Si_{Hf}–La_{Hf} in ordered Hf0.5Zr0.5O2 in Pc, #7 (an ordered alloy) was studied in DFT (r2SCAN) (remark: La_Hf–Si_Hf(-1) can rearrange into a lower defect), where its metastable charge-state transition level (-/2-) referenced to the VBM equals 4.57 eV.
Within r2SCAN+U, Fe2GeO5(001) surface in P-1, #2 (terminated by 2 O, with Fe and O beneath) is found to have a surface energy γ of 0.9 J m-2.